Ga2Al2P3As [P3m1], neutral Al vacancy (next to 4 P), 32-atom cell, from the pure elements by PET-OMat-S (machine-learned potential) → E_form 4.65 eV
hexagonal BaCa3Pd [P6_3/mmc], (10-10)-oriented surface, film 7.0 angstroms in thickness by HSE06 hybrid DFT → calculated E_gap 0.00 eV
tetragonal Sc3BC3 [P4/mmm] by DFT-LDA → calculated E_gap 0.00 eV
tetragonal Y4SiSe3 [I4/mmm], neutral Si monovacancy, 32-atom supercell, referenced to the pure elements by HSE06 hybrid DFT (remark: doubtful: it includes the strain energy of another functional's geometry) → E_form 2.83 eV
monoclinic Fe4CoGa [Cm] by MACE-MPA-0 (machine-learned potential) → V/N 12.1 Å^3/atom
cubic RuFeIrSi [F-43m], (110)-oriented surface, film 4.2 angstroms in thickness by r2SCAN+rVV10 → average DOS within approximately ±0.2 eV of the Fermi level 0.701 states/eV per atom, spin polarization near the Fermi level 4.95 %, maximum site-projected spin moment 3.398 μ_B
monoclinic NbW3Se4Te4 [Pm], neutral Nb antisite on the Te site (site 2 of 4), calculated in a cell of 24 atoms by OFR2 → average DOS within approximately ±0.4 eV of the Fermi level 0.424 states/eV per atom
In6NPAs4 [Pm], Te substituting for As (site 2 of 4), 1 in 8 by GGA-PBEsol → substitution energy 0.04 eV
tetragonal BaIn6AlGa [P4mm] by MACE-MPA-0 (machine-learned potential) (remark: doubtful: it relaxed to a cell whose proportions differ from the given one's by over 8%) → formation energy from the elements -0.14 eV per atom
rhombohedral Mg4PdAg2 [R-3m], neutral Mg antisite on the Pd site, calculated in a cell of 28 atoms by HISS → average DOS within approximately ±0.4 eV of the Fermi level 0.270 states/eV per atom
HgTlCl [P4/nmm], (100) surface, 6.5 Å film by r2SCAN meta-GGA → average nearest-neighbor distance 3.017 Å, film thickness (nucleus to nucleus) 4.875 Å, shortest nearest-neighbor distance 2.760 Å
rhombohedral GaAlS3 [R32], neutral Al monovacancy, calculated in a cell of 70 atoms by HSE12s → calculated largest spacing between adjacent energy levels near the Fermi level 1.738 eV, total magnetic moment per cell 3 μ_B, maximum site-projected spin moment 0.406 μ_B
cubic SrLaCoH6 [F-43m], (110)-oriented surface, film 5.1 angstroms in thickness by HSE06 hybrid DFT (remark: doubtful: it includes the strain energy of another functional's geometry) → surface formation energy 0.84 J/m²
tetragonal BaSr4Ca4 [I4/mmm], neutral interstitial N, 27-atom supercell, referenced to the pure elements by r2SCAN meta-GGA → E_form -2.02 eV
L21 Co2FeAl, Al-site Cd, site fraction 1/8 by HSE06 hybrid DFT → maximum site-projected spin moment 3.224 μ_B
tetragonal BaYPt2 [P4/mmm] by PET-OMAD-S (machine-learned potential) → C44 18.23 GPa, ν_VRH 0.342, longitudinal sound velocity v_l (polycrystalline) 3.192 km s⁻¹, polycrystalline transverse sound velocity 1.563 km s⁻¹, Θ_D (elastic) 182.4 K
orthorhombic Sr2SnO4 [Fddd] by mBEEF → V/N 18.0 Å^3/atom
tetragonal RhPt2 [I4_1/amd], (001)-oriented surface, film 11.6 angstroms in thickness by r2SCAN+SOC → calculated E_gap 0.00 eV
NaBa3Ru2O9 [P-3m1] by r2SCAN+SOC → average DOS within approximately ±0.4 eV of the Fermi level 0.618 states/eV per atom
trigonal CrFe3Sb4 [P-3m1], (10-10)-oriented surface, film 6.8 angstroms in thickness by r2SCAN meta-GGA (remark: doubtful) → vacuum work function 4.69 eV
tetragonal PbCd3Se4 [I-42m] by GGA-PBEsol → formation energy from the elements -0.47 eV per atom
tetragonal Pb2HfRuO6 [I4/m], (100)-oriented surface, film 11.3 angstroms in thickness by r2SCAN meta-GGA (remark: doubtful: the cell may not be fully relaxed) → vacuum work function 4.59 eV
TaWReS6, As substituting for S (next to 1 Re and 2 W) in a sheet, 1 in 30 by TM → vacuum work function 5.63 eV
Zr2Pd2Au [Cmcm], (001) surface, 7.3 Å film by r2SCAN meta-GGA → average nearest-neighbor distance 2.731 Å, film thickness (nucleus to nucleus) 4.841 Å, shortest nearest-neighbor distance 2.664 Å